First-principles data

Task: estimate the PBEsol on HSE06 bands + spin-orbit coupling result for SiGe (Imm2) (-0.8% biaxial strain in the (001) plane) (remark: doubtful).
Answer: spherically averaged electron mobility μ_n (300 K) 5177 cm² V⁻¹ s⁻¹, mean mobility of electrons parallel to the strained plane at T = 300 K 4515 cm² V⁻¹ s⁻¹, 300 K electron mobility, perpendicular to the plane of strain 6501 cm² V⁻¹ s⁻¹, hole mobility μ_h at 300 K (averaged over directions) 1551 cm² V⁻¹ s⁻¹, mean mobility of holes parallel to the strained plane at 300 K 1510 cm² V⁻¹ s⁻¹ and μ_h,⊥ (⊥ to strained plane, T = 300 K) 1632 cm² V⁻¹ s⁻¹

Task: estimate the PBEsol on HSE06 bands + spin-orbit coupling result for Sc2Se3 (Immm) (uniaxially strained by +0.5% along [010]).
Answer: spherically averaged electron mobility μ_n (300 K) 86.80 cm² V⁻¹ s⁻¹, longitudinal electron mobility (parallel to stress, 300 K) 36.67 cm² V⁻¹ s⁻¹, average electron mobility perpendicular to the stress at 300 K 111.9 cm² V⁻¹ s⁻¹, hole mobility μ_h at 300 K (averaged over directions) 155.4 cm² V⁻¹ s⁻¹, longitudinal hole mobility μ_h (along the stress, T = 300 K) 134.7 cm² V⁻¹ s⁻¹ and mean hole mobility transverse to the applied stress at 300 K 165.8 cm² V⁻¹ s⁻¹

Task: estimate the PBEsol on HSE06 bands + spin-orbit coupling result for MgZn2S3 (I-4m2) (under +2.25% shear between [001] and [110]) (remark: doubtful).
Answer: spherically averaged electron mobility μ_n (300 K) 338.6 cm² V⁻¹ s⁻¹ and hole mobility μ_h at 300 K (averaged over directions) 34.79 cm² V⁻¹ s⁻¹

Task: estimate the PBEsol on HSE06 bands + spin-orbit coupling result for GaB2N2P (I-4m2) (-1.5% biaxial strain in the (110) plane).
Answer: spherically averaged electron mobility μ_n (300 K) 289.1 cm² V⁻¹ s⁻¹, mean mobility of electrons parallel to the strained plane at T = 300 K 228.4 cm² V⁻¹ s⁻¹, 300 K electron mobility, perpendicular to the plane of strain 410.7 cm² V⁻¹ s⁻¹, hole mobility μ_h at 300 K (averaged over directions) 288.1 cm² V⁻¹ s⁻¹, mean mobility of holes parallel to the strained plane at 300 K 246.8 cm² V⁻¹ s⁻¹ and μ_h,⊥ (⊥ to strained plane, T = 300 K) 370.7 cm² V⁻¹ s⁻¹

Task: estimate the PBEsol on HSE06 bands + spin-orbit coupling result for NaRhSe2 (R-3m).
Answer: spherically averaged electron mobility μ_n (300 K) 249.8 cm² V⁻¹ s⁻¹, electron mobility in the ab plane at 300 K 288.4 cm² V⁻¹ s⁻¹ and electron mobility μ_e in the c direction at 300 K 172.8 cm² V⁻¹ s⁻¹

Task: estimate the PBEsol on HSE06 bands + spin-orbit coupling result for Zn2STe (P-4m2) (remark: doubtful).
Answer: spherically averaged electron mobility μ_n (300 K) 494.1 cm² V⁻¹ s⁻¹, electron mobility in the ab plane at 300 K 471.5 cm² V⁻¹ s⁻¹, electron mobility μ_e in the c direction at 300 K 539.3 cm² V⁻¹ s⁻¹, longitudinal electron mobility (parallel to stress, 300 K) 539.3 cm² V⁻¹ s⁻¹, average electron mobility perpendicular to the stress at 300 K 471.5 cm² V⁻¹ s⁻¹ and hole mobility μ_h at 300 K (averaged over directions) 159.1 cm² V⁻¹ s⁻¹

Q: What does PBEsol on HSE06 bands + spin-orbit coupling give for AgGeP (R3m) (remark: doubtful)?
A: The spherically averaged electron mobility μ_n (300 K) is 1558 cm² V⁻¹ s⁻¹, the electron mobility in the ab plane at 300 K is 1559 cm² V⁻¹ s⁻¹ and the electron mobility μ_e in the c direction at 300 K is 1555 cm² V⁻¹ s⁻¹.

Q: What does PBEsol on HSE06 bands + spin-orbit coupling give for AlSiP (R3m) ((11-20) in-plane biaxial strain of +0.75%)?
A: The spherically averaged electron mobility μ_n (300 K) is 319.7 cm² V⁻¹ s⁻¹, the mean mobility of electrons parallel to the strained plane at T = 300 K is 367.2 cm² V⁻¹ s⁻¹, the 300 K electron mobility, perpendicular to the plane of strain is 224.9 cm² V⁻¹ s⁻¹, the hole mobility μ_h at 300 K (averaged over directions) is 319.4 cm² V⁻¹ s⁻¹, the mean mobility of holes parallel to the strained plane at 300 K is 133.6 cm² V⁻¹ s⁻¹ and the μ_h,⊥ (⊥ to strained plane, T = 300 K) is 691.2 cm² V⁻¹ s⁻¹.

Task: estimate the PBEsol on HSE06 bands + spin-orbit coupling result for BaP3 (C2/m) (+2% biaxial strain in the (100) plane).
Answer: spherically averaged electron mobility μ_n (300 K) 68.16 cm² V⁻¹ s⁻¹, mean mobility of electrons parallel to the strained plane at T = 300 K 80.33 cm² V⁻¹ s⁻¹, 300 K electron mobility, perpendicular to the plane of strain 43.81 cm² V⁻¹ s⁻¹, hole mobility μ_h at 300 K (averaged over directions) 32.96 cm² V⁻¹ s⁻¹, mean mobility of holes parallel to the strained plane at 300 K 37.37 cm² V⁻¹ s⁻¹ and μ_h,⊥ (⊥ to strained plane, T = 300 K) 24.13 cm² V⁻¹ s⁻¹

Q: What does PBEsol on HSE06 bands + spin-orbit coupling give for ordered Sc0.75In0.25N (P4/mmm) (uniaxially strained by +0.5% along [001])?
A: The spherically averaged electron mobility μ_n (300 K) is 379.4 cm² V⁻¹ s⁻¹ and the average electron mobility perpendicular to the stress at 300 K is 569.1 cm² V⁻¹ s⁻¹.

Task: estimate the PBEsol on HSE06 bands + spin-orbit coupling result for ordered MgS0.5Se0.5 (P3m1).
Answer: spherically averaged electron mobility μ_n (300 K) 234.4 cm² V⁻¹ s⁻¹, electron mobility in the ab plane at 300 K 242.6 cm² V⁻¹ s⁻¹, electron mobility μ_e in the c direction at 300 K 218.0 cm² V⁻¹ s⁻¹, hole mobility μ_h at 300 K (averaged over directions) 14.64 cm² V⁻¹ s⁻¹, hole mobility in the ab plane at 300 K 20.90 cm² V⁻¹ s⁻¹ and 300 K hole mobility along the crystallographic c axis 2.137 cm² V⁻¹ s⁻¹

Q: What does PBEsol on HSE06 bands + spin-orbit coupling give for GaAlN2 (P4/mmm) (+2% biaxial strain in the (100) plane)?
A: The spherically averaged electron mobility μ_n (300 K) is 865.3 cm² V⁻¹ s⁻¹, the mean mobility of electrons parallel to the strained plane at T = 300 K is 892.6 cm² V⁻¹ s⁻¹ and the 300 K electron mobility, perpendicular to the plane of strain is 810.7 cm² V⁻¹ s⁻¹.
Measurements on Al0.5Ga0.5N (alloy, P63mc) find an electron mobility of 74 cm²/(V s) (film, 4.4e+18 carriers per cm³, n-type, Si-In co-doped).

Q: What does PBEsol on HSE06 bands + spin-orbit coupling give for ordered Mg0.75Zn0.25Se (P-43m) (remark: doubtful)?
A: The spherically averaged electron mobility μ_n (300 K) is 357.2 cm² V⁻¹ s⁻¹ and the hole mobility μ_h at 300 K (averaged over directions) is 21.06 cm² V⁻¹ s⁻¹.

Task: estimate the PBEsol on HSE06 bands + spin-orbit coupling result for wurtzite AlP (P63mc) (at 1 GPa).
Answer: spherically averaged electron mobility μ_n (300 K) 330.0 cm² V⁻¹ s⁻¹, electron mobility in the ab plane at 300 K 428.4 cm² V⁻¹ s⁻¹, electron mobility μ_e in the c direction at 300 K 133.0 cm² V⁻¹ s⁻¹, hole mobility μ_h at 300 K (averaged over directions) 109.3 cm² V⁻¹ s⁻¹, hole mobility in the ab plane at 300 K 121.6 cm² V⁻¹ s⁻¹ and 300 K hole mobility along the crystallographic c axis 84.59 cm² V⁻¹ s⁻¹
Experiment gives AlP (phase not stated) at ambient pressure an electron mobility of 80 cm²/(V s) (300 K, Hall mobility, relatively pure samples). Experiment gives AlP (sphalerite) at ambient pressure an electron mobility of 80 cm²/(V s) (298 K). Experiment gives AlP (zincblende, F-43m) at ambient pressure an electron mobility of 80 cm²/(V s) (300 K, intrinsic).

Task: estimate the PBEsol on HSE06 bands + spin-orbit coupling result for InGaAl2N4 (I-4) ((001) in-plane biaxial strain of +1.5%).
Answer: spherically averaged electron mobility μ_n (300 K) 812.7 cm² V⁻¹ s⁻¹, mean mobility of electrons parallel to the strained plane at T = 300 K 850.4 cm² V⁻¹ s⁻¹, 300 K electron mobility, perpendicular to the plane of strain 737.3 cm² V⁻¹ s⁻¹, hole mobility μ_h at 300 K (averaged over directions) 28.60 cm² V⁻¹ s⁻¹, mean mobility of holes parallel to the strained plane at 300 K 26.27 cm² V⁻¹ s⁻¹ and μ_h,⊥ (⊥ to strained plane, T = 300 K) 33.27 cm² V⁻¹ s⁻¹

Task: estimate the PBEsol on HSE06 bands + spin-orbit coupling result for ordered In0.5Ga0.5S (R3m).
Answer: spherically averaged electron mobility μ_n (300 K) 518.6 cm² V⁻¹ s⁻¹, electron mobility in the ab plane at 300 K 511.0 cm² V⁻¹ s⁻¹, electron mobility μ_e in the c direction at 300 K 533.8 cm² V⁻¹ s⁻¹, mean mobility of electrons parallel to the strained plane at T = 300 K 511.0 cm² V⁻¹ s⁻¹, 300 K electron mobility, perpendicular to the plane of strain 533.8 cm² V⁻¹ s⁻¹ and hole mobility μ_h at 300 K (averaged over directions) 65.12 cm² V⁻¹ s⁻¹

Task: estimate the PBEsol on HSE06 bands + spin-orbit coupling result for Sr2AuAs (Fm-3m).
Answer: spherically averaged electron mobility μ_n (300 K) 347.7 cm² V⁻¹ s⁻¹ and hole mobility μ_h at 300 K (averaged over directions) 319.2 cm² V⁻¹ s⁻¹

Q: What does PBEsol on HSE06 bands + spin-orbit coupling give for InS (Pnnm) ((100) in-plane biaxial strain of -2.4%)?
A: The spherically averaged electron mobility μ_n (300 K) is 79.14 cm² V⁻¹ s⁻¹, the mean mobility of electrons parallel to the strained plane at T = 300 K is 103.2 cm² V⁻¹ s⁻¹, the 300 K electron mobility, perpendicular to the plane of strain is 30.92 cm² V⁻¹ s⁻¹, the hole mobility μ_h at 300 K (averaged over directions) is 43.61 cm² V⁻¹ s⁻¹, the mean mobility of holes parallel to the strained plane at 300 K is 31.68 cm² V⁻¹ s⁻¹ and the μ_h,⊥ (⊥ to strained plane, T = 300 K) is 67.45 cm² V⁻¹ s⁻¹.
Experimentally, unstrained InS (orthorhombic, Pnnm) has an electron mobility of 50 cm²/(V s).

Task: estimate the PBEsol on HSE06 bands + spin-orbit coupling result for CaAlGeH (P3m1).
Answer: spherically averaged electron mobility μ_n (300 K) 164.4 cm² V⁻¹ s⁻¹, electron mobility in the ab plane at 300 K 226.4 cm² V⁻¹ s⁻¹, electron mobility μ_e in the c direction at 300 K 40.43 cm² V⁻¹ s⁻¹, hole mobility μ_h at 300 K (averaged over directions) 227.7 cm² V⁻¹ s⁻¹, hole mobility in the ab plane at 300 K 255.1 cm² V⁻¹ s⁻¹ and 300 K hole mobility along the crystallographic c axis 172.9 cm² V⁻¹ s⁻¹

Q: What does PBEsol on HSE06 bands + spin-orbit coupling give for half-Heusler TiIrAs (F-43m) ((001) in-plane biaxial strain of +0.5%)?
A: The spherically averaged electron mobility μ_n (300 K) is 540.2 cm² V⁻¹ s⁻¹, the mean mobility of electrons parallel to the strained plane at T = 300 K is 546.1 cm² V⁻¹ s⁻¹, the 300 K electron mobility, perpendicular to the plane of strain is 528.4 cm² V⁻¹ s⁻¹, the hole mobility μ_h at 300 K (averaged over directions) is 168.6 cm² V⁻¹ s⁻¹, the mean mobility of holes parallel to the strained plane at 300 K is 165.7 cm² V⁻¹ s⁻¹ and the μ_h,⊥ (⊥ to strained plane, T = 300 K) is 174.3 cm² V⁻¹ s⁻¹.

Q: What does PBEsol on HSE06 bands + spin-orbit coupling give for RbAgS (P4/nmm)?
A: The spherically averaged electron mobility μ_n (300 K) is 90.24 cm² V⁻¹ s⁻¹, the electron mobility in the ab plane at 300 K is 92.46 cm² V⁻¹ s⁻¹ and the electron mobility μ_e in the c direction at 300 K is 85.80 cm² V⁻¹ s⁻¹.

Task: estimate the PBEsol on HSE06 bands + spin-orbit coupling result for ordered Ge0.125Si0.875 (Cm).
Answer: spherically averaged electron mobility μ_n (300 K) 1365 cm² V⁻¹ s⁻¹ and hole mobility μ_h at 300 K (averaged over directions) 824.7 cm² V⁻¹ s⁻¹

Q: What does PBEsol on HSE06 bands + spin-orbit coupling give for LiSrP (P-6m2)?
A: The spherically averaged electron mobility μ_n (300 K) is 24.78 cm² V⁻¹ s⁻¹, the electron mobility in the ab plane at 300 K is 22.26 cm² V⁻¹ s⁻¹, the electron mobility μ_e in the c direction at 300 K is 29.83 cm² V⁻¹ s⁻¹, the hole mobility μ_h at 300 K (averaged over directions) is 34.30 cm² V⁻¹ s⁻¹, the hole mobility in the ab plane at 300 K is 43.16 cm² V⁻¹ s⁻¹ and the 300 K hole mobility along the crystallographic c axis is 16.58 cm² V⁻¹ s⁻¹.

Task: estimate the PBEsol on HSE06 bands + spin-orbit coupling result for InAlB2N4 (Pm).
Answer: spherically averaged electron mobility μ_n (300 K) 137.7 cm² V⁻¹ s⁻¹

Task: estimate the PBEsol on HSE06 bands + spin-orbit coupling result for ZnGeTe2 (P3m1).
Answer: spherically averaged electron mobility μ_n (300 K) 212.9 cm² V⁻¹ s⁻¹, electron mobility in the ab plane at 300 K 255.3 cm² V⁻¹ s⁻¹, electron mobility μ_e in the c direction at 300 K 128.0 cm² V⁻¹ s⁻¹, hole mobility μ_h at 300 K (averaged over directions) 69.41 cm² V⁻¹ s⁻¹, hole mobility in the ab plane at 300 K 85.06 cm² V⁻¹ s⁻¹ and 300 K hole mobility along the crystallographic c axis 38.11 cm² V⁻¹ s⁻¹

Q: What does PBEsol on HSE06 bands + spin-orbit coupling give for AlBNP (P3m1) (at a pressure of 5 GPa)?
A: The spherically averaged electron mobility μ_n (300 K) is 388.4 cm² V⁻¹ s⁻¹, the electron mobility in the ab plane at 300 K is 326.2 cm² V⁻¹ s⁻¹, the electron mobility μ_e in the c direction at 300 K is 512.8 cm² V⁻¹ s⁻¹, the hole mobility μ_h at 300 K (averaged over directions) is 202.7 cm² V⁻¹ s⁻¹, the hole mobility in the ab plane at 300 K is 277.8 cm² V⁻¹ s⁻¹ and the 300 K hole mobility along the crystallographic c axis is 52.53 cm² V⁻¹ s⁻¹.

Q: What does PBEsol on HSE06 bands + spin-orbit coupling give for B1 AlN ((111) in-plane biaxial strain of -0.5%)?
A: The spherically averaged electron mobility μ_n (300 K) is 785.5 cm² V⁻¹ s⁻¹, the mean mobility of electrons parallel to the strained plane at T = 300 K is 727.0 cm² V⁻¹ s⁻¹, the 300 K electron mobility, perpendicular to the plane of strain is 902.2 cm² V⁻¹ s⁻¹, the hole mobility μ_h at 300 K (averaged over directions) is 91.19 cm² V⁻¹ s⁻¹, the mean mobility of holes parallel to the strained plane at 300 K is 117.2 cm² V⁻¹ s⁻¹ and the μ_h,⊥ (⊥ to strained plane, T = 300 K) is 39.20 cm² V⁻¹ s⁻¹.
As measured, unstrained AlN (P63mc) has an electron mobility of 426 cm²/(V s). As measured, unstrained AlN (wurtzite, P63mc) has a hole mobility of 14 cm²/(V s) (300 K, intrinsic).

Q: What does PBEsol on HSE06 bands + spin-orbit coupling give for MgZn2O3 (I-4m2) (-1% biaxial strain in the (001) plane)?
A: The spherically averaged electron mobility μ_n (300 K) is 240.5 cm² V⁻¹ s⁻¹, the mean mobility of electrons parallel to the strained plane at T = 300 K is 239.9 cm² V⁻¹ s⁻¹ and the 300 K electron mobility, perpendicular to the plane of strain is 241.7 cm² V⁻¹ s⁻¹.

Q: What does PBEsol on HSE06 bands + spin-orbit coupling give for ScGaN2 (P3m1) (remark: doubtful: the result may have an error that comes from the set-up or the analysis)?
A: The spherically averaged electron mobility μ_n (300 K) is 751.7 cm² V⁻¹ s⁻¹, the electron mobility in the ab plane at 300 K is 908.0 cm² V⁻¹ s⁻¹, the electron mobility μ_e in the c direction at 300 K is 438.9 cm² V⁻¹ s⁻¹, the longitudinal electron mobility (parallel to stress, 300 K) is 908.0 cm² V⁻¹ s⁻¹ and the average electron mobility perpendicular to the stress at 300 K is 673.5 cm² V⁻¹ s⁻¹.

Task: estimate the PBEsol on HSE06 bands + spin-orbit coupling result for wurtzite MgTe.
Answer: spherically averaged electron mobility μ_n (300 K) 425.1 cm² V⁻¹ s⁻¹, electron mobility in the ab plane at 300 K 423.9 cm² V⁻¹ s⁻¹, electron mobility μ_e in the c direction at 300 K 427.5 cm² V⁻¹ s⁻¹, hole mobility μ_h at 300 K (averaged over directions) 28.03 cm² V⁻¹ s⁻¹, hole mobility in the ab plane at 300 K 26.61 cm² V⁻¹ s⁻¹ and 300 K hole mobility along the crystallographic c axis 30.87 cm² V⁻¹ s⁻¹

Q: What does PBEsol on HSE06 bands + spin-orbit coupling give for ordered In0.5Ga0.5N (R-3m)?
A: The spherically averaged electron mobility μ_n (300 K) is 579.4 cm² V⁻¹ s⁻¹, the electron mobility in the ab plane at 300 K is 569.9 cm² V⁻¹ s⁻¹, the electron mobility μ_e in the c direction at 300 K is 598.5 cm² V⁻¹ s⁻¹, the mean mobility of electrons parallel to the strained plane at T = 300 K is 584.2 cm² V⁻¹ s⁻¹, the 300 K electron mobility, perpendicular to the plane of strain is 569.9 cm² V⁻¹ s⁻¹ and the hole mobility μ_h at 300 K (averaged over directions) is 73.54 cm² V⁻¹ s⁻¹.

Q: What does PBEsol on HSE06 bands + spin-orbit coupling give for rock-salt CdS (Fm-3m) (+1% biaxial strain in the (111) plane) (remark: doubtful)?
A: The spherically averaged electron mobility μ_n (300 K) is 187.7 cm² V⁻¹ s⁻¹, the mean mobility of electrons parallel to the strained plane at T = 300 K is 189.3 cm² V⁻¹ s⁻¹, the 300 K electron mobility, perpendicular to the plane of strain is 184.5 cm² V⁻¹ s⁻¹, the hole mobility μ_h at 300 K (averaged over directions) is 25.38 cm² V⁻¹ s⁻¹, the mean mobility of holes parallel to the strained plane at 300 K is 21.40 cm² V⁻¹ s⁻¹ and the μ_h,⊥ (⊥ to strained plane, T = 300 K) is 33.34 cm² V⁻¹ s⁻¹.
In experiments on unstrained CdS (P63mc), the electron mobility is 0.035 m²/(V s). In experiments on unstrained CdS (wurtzite, P63mc), the hole mobility is 50 cm²/(V s) (300 K).